First-principles data

GaAlN2 (P3m1), P3m1 order with 50% unlike pairs / PET-OMAD-S (machine-learned potential) / V/N: 10.9 Å3/atom
tetragonal strontium scandium niobium oxide (Sr2ScNbO6) (P4/mmm) / DFT-PBEsol (remark: doubtful) / average electron effective mass: 0.42 m₀
trigonal InAlPSb (P3m1), -3% biaxial strain in the (11-20) plane, other dimensions held / DFT-PBE / mean distance to the closest neighbouring atom: 2.520 Å / minimum first-shell distance around Al: 2.462 Å / maximum distance from Al to its first-shell neighbors: 2.627 Å
titanium tin sulfide (TiSnS4), two-dimensional crystal, -2.4% biaxial strain in its plane / WC / density of states N(E) averaged over approximately E_F ± 0.2 eV: 0.163 states/eV per atom / strain energy: 13.40 meV atom⁻¹ / mean in-plane stress (σ_xx + σ_yy)/2 (negative in compression): -2.328 N/m
SrAl4 (I4/mmm), +1.5% biaxial strain in the (110) plane / revPBE / density of states N(E) averaged over approximately E_F ± 0.2 eV: 0.268 states/eV per atom
cubic GeSn (Fm-3m) / DFT-r2SCAN / bulk modulus B: 65 GPa
CuI, sheet / PET-OMat-S (machine-learned potential) / frequency of the lowest Γ-point optical mode (negative values denote imaginary frequencies): 23.48 cm-1
orthorhombic zirconium niobium titanium oxide (ZrNbTi2O8) (C222), +2.4% biaxial strain in the (010) plane / DFT (LDA) (remark: doubtful) / maximum atom-resolved spin moment: 0.000 μ_B